DFT results

[r2SCAN+U+rVV10] Ca4FeO5 in R-3m, No. 166 (remark: the magnetic order is undecided): maximum atomic magnetic moment μ_max = 3.55 μB, magnetization = 0.36 T, energy change from FM to the most stable non-FM ordering = 0.0 meV per magnetic atom
[r²SCAN] TiNi2ZnSb2 in R3m, No. 160, metal: Li, role: anode: average discharge voltage to a 0.05 V cutoff vs. Li metal = 0.72 V, gravimetric Li capacity (0.05 V lower cut-off) = 382 mAh/g, ΔV/V_0 after Li uptake to a lower cutoff of 0.05 V = 112 %
[rev-vdW-DF2] Cs2BiGaBr6 in C2/m: volume = 38.0 A^3/atom
[r2SCAN+rVV10] KTiVO5 in Pmn21: ΔE_f = -2.80 eV atom⁻¹
[r2SCAN+rVV10] BaSnS2 in C2/c, No. 15: density = 4.58 g/cm^3, formation energy with respect to competing phases = 46 meV per atom, energy of cohesion = 4.45 eV atom⁻¹ [measured: BaSnS2 (orthorhombic): density 4.612 g/cm³ (calculated from X-ray cell)]
[PBE] LaMn3Rh4O12 in Im-3, No. 204: net magnetic moment μ = 0.00 μB/atom
[r²SCAN] Gd3NiGe2 in Pnma (remark: the magnetic order is undecided): net magnetic moment μ = 3.70 μB/atom
[r²SCAN] RhGe3P3 in Cm, No. 8: net magnetic moment μ = 0.00 μB/atom
[HSE06] TlAu3Se2 in P-3m1, No. 164: calculated smallest direct band-gap energy E_g,dir = 1.51 eV
[r2SCAN+rVV10] Li2TlPS4 in I-42m, No. 121: ΔE_f = -0.89 eV atom⁻¹
[r²SCAN] Ra3BaO4 in P-6m2, No. 187 (remark: without LO-TO splitting): top zone-centre optical mode = 400 cm⁻¹
[r2SCAN with spin-orbit coupling] BeAs2 in I41/amd: E_inv (r2SCAN, negative for inverted bands) = -0.26 eV